DFT results

Formula & Space group & System & Method & Lattice thermal conductivity within one 100 nm grain (a) [W/(m K)] & Lattice thermal conductivity within one 100 nm grain (b) [W/(m K)] & Lattice thermal conductivity within one 100 nm grain (c) [W/(m K)] \\
\hline
scheelite-type neodymium arsenate & - & for T = 600 K & r²SCAN & 3.7 & 3.7 & 2.8 \\
nickel selenate (NiSeO$_{4}$) & #63 & for T = 300 K & r2SCAN+U & 8.8 & 6.0 & 6.4 \\
MnPdO4 & C2/m & at 300 K & r2SCAN+U+rVV10 & 18 & 87 & 63 \\
BiMg$_{2}$O$_{6}$Y & #146 & for T = 600 K & r²SCAN & 2.8 & 2.8 & 2.6 \\